DFT results

- amorphous Ta2O5 surface bearing 4.7 OH groups per nm², reaction C3H9OSi* + H* → C3H10OSi at a full inhibitor layer of (dimethylamino)trimethylsilane (bound by SiMe3(NMe2) + H* → SiC3H9* + C2H7N; 3.9 per nm²), 1.27 nm² cell: transition-state theory on optB88-vdW//r2SCAN+rVV10 (remark: r2SCAN+rVV10 missed its lab check on layers' densities and losses; one patch of a glass that a learned potential made; the slab has a lower form) kB T² d ln k_fwd/dT at 250 °C 1.03 eV, log10 of the forward reaction rate constant in s⁻¹, T = 250 °C 2.8, log10 of the back-reaction rate constant in s⁻¹ at 250 °C 7.3, EA (Arrhenius) for volatile product desorption at 250 °C 1.01 eV, log10 of the desorption rate constant of the gaseous product in s⁻¹ at 250 °C 9.7